- tetragonal LaFe2C2 (I4/mmm, no. 139), biaxial ε∥ = +1.5%, (001) plane: r2SCAN meta-GGA density of states within about 0.2 eV of the Fermi energy 0.617 states/eV per atom, E_strained − E_unstrained 4.231 meV atom⁻¹, average in-plane normal stress (+ tensile, − compressive) 3.785 GPa
- orthorhombic BaZnInGa2 (Imm2, no. 44): vdW-DF-cx computed E_gap 0.0 eV